Simulation summary

We ran r2SCAN+U on La18Ni12O41 (Cm) and found that its bulk modulus is 144 GPa. We ran DFT (r2SCAN) on Pt15WSe16 (Fmm2) and found that its bulk modulus is 103 GPa. We ran DFT (r2SCAN) on Gd3ScO6 (Cmc21) and found that its bulk modulus is 141 GPa. When Pt3P2S8 (P-3m1) is calculated with DFT (r2SCAN), the bulk modulus is 12 GPa.